Calculated properties

single Ta adatom at a close-packed step on the Cu(100) surface / GGA-PBEsol (remark: the same calculation in r2SCAN+rVV10 missed its lab check on barriers; the adatom is metastable, as it's lower once it enters or rearranges the surface; functionals disagree on its spin) / energy barrier for hops parallel to the step, at its lower edge 0.447 eV / step-edge crossing barrier for a downward hop, referenced to the adatom at the upper edge 1.664 eV / exchange barrier for interlayer transport down the step, measured from the upper-edge site 0.234 eV
inward diffusion of H at the Si-terminated hexagonal MoSi2(10-11) surface, the most weakly bound atom of an adsorbed layer of 9.8 H atoms/nm² (7 per cell), with the others left on the surface, from its most stable site up to 2.15 Å deep to that 2.15 to 4.3 Å deep / rev-vdW-DF2 (remark: not checked against measurements) / overall activation energy (no ZPE) 0.57 eV / ΔZPE‡ -0.01 eV / preexponential factor A at 300 °C 9.1e+12 s⁻¹
RuCl₄ on Si-precovered (14.4 Si/nm²) Ru/Si-terminated CsCl-type RuSi(110), lateral cell area: 0.97 nm² / optB88-vdW//rev-vdW-DF2 (remark: the same calculation in rev-vdW-DF2 missed its lab check on clean surfaces) / ΔE_ads (negative for stable adsorption) -4.23 eV / change in E_ads with respect to the pristine surface (positive = less strongly bound) 0.04 eV
Ni at the grain boundary of a Σ5 (001) twist bicrystal of fcc Rh, taking the place of rhodium atoms, 1.38 solute atoms per square nanometre / LDA + Landauer transport (remark: the same calculation in r2SCAN missed its lab check on pure metals' clean boundaries; what a magnetic solute adds depends strongly on the functional; the functionals differ on the solute's moment; may not be converged; its magnetic state is unsure) / spin-up areal resistance 0.875 fΩ m² / specific resistance, ↓ spin channel only 0.875 fΩ m²